formula & space group & system & method & result \\
\hline
Fr₂AgCl₆ & Fm3̄m & - & PET-MAD-S 1.6 (machine-learned potential) & GH 7.50 GPa; VRH Young's modulus 20.52 GPa; single-crystal elastic constant C11 31.83 GPa; single-crystal elastic constant C12 23.06 GPa; single-crystal elastic constant C44 10.74 GPa; Poisson's ratio (Hill) 0.368 \\
HfTiPd₂Ge₄ & P4mm & on the lattice of HfTiNi2Ge4 & r2SCAN & mean nearest-neighbour distance 2.611 Å; mean distance between the palladium site and the 12 closest atoms 2.718 Å \\
Ti₃MoPd₂ & P3̄m1 & - & MACE-MPA-0 (machine-learned potential) & GH 31.72 GPa; VRH Young's modulus 89.44 GPa; single-crystal elastic constant C11 223.6 GPa; single-crystal elastic constant C12 147.7 GPa; single-crystal elastic constant C13 123.1 GPa; single-crystal elastic constant C33 253.7 GPa \\
V₅RhCd₂ & P4̄m2 & - & r2SCAN & optical reflectivity at a wavelength of 589 nm 60.85 %; refractive index at 589 nm 3.163; optical constant k at λ = 589 nm 3.872; refractive index at 193 nm 1.036; optical constant k at λ = 193 nm 2.077 \\
Rh₃ReAs₄ & Pm & - & LDA & density of states within about 0.2 eV of the Fermi energy 0.550 states/eV per atom \\
NaBe4As3 & P4/mmm & - & r2SCAN & cell volume per atom 16.4 Å³/atom \\
PbSn2ZnSe4 & P4mm & - & SOGGA & density of states within about 0.2 eV of the Fermi energy 0.123 states/eV per atom \\
TiPt₂Al & P4/mmm & -3% biaxial strain in the (001) plane, other dimensions held & rev-vdW-DF2 & density of states within about 0.2 eV of the Fermi energy 0.568 states/eV per atom; average vF 4.123 10⁵ m/s; elastic strain energy 37.57 meV atom⁻¹; average in-plane normal stress (+ tensile, − compressive) -14.57 GPa \\
MnFeCo₃Ni₃ & P4mm & +2.4% biaxial strain in the (001) plane & PBEsol & unit-cell edge length a 3.569 Å; lattice constant c 6.772 Å; ρ_calc 8.926 g/cm3; mean nearest-neighbour distance 2.442 Å; shortest bond length from Mn to its first coordination sphere 2.467 Å; longest Mn bond length in the first coordination shell 2.524 Å \\
Li₂CdSTe & P3m1 & +1.5% biaxial strain in the (0001) plane & HSE06 & electron effective mass m* 0.18 m_0 \\
Hf₂ZrTiO₈ & C2/m & +1% biaxial strain in the (001) plane & GW (G0W0 from HSE06) & calculated direct band gap 4.639 eV \\
VWB₄ & Pmmm & -1% uniaxial strain along [100] & PET-MAD-S 1.6 (machine-learned potential) & cell volume per atom 8.2 Å³/atom \\
K₂TlBr₃ & Immm & - & vdW-DF2 & ΔEf -1.90 eV per atom \\
B20 manganese monosilicide & - & -0.5% biaxial strain in the (110) plane & PBEsol+DMFT & largest long-lived d-shell local moment in the paramagnetic state 0.650 μ_B; largest instantaneous d-electron local moment 1.948 μ_B; mass enhancement m*/m 1.801 \\
YLuH₂O₂S₂ & Pm & - & HLE16 & calculated energy band gap 3.58 eV \\
Ba₅SrLa₂In₈ & I4/mmm & -1% biaxial strain in the (100) plane & HSE03 & calculated energy band gap 0.00 eV \\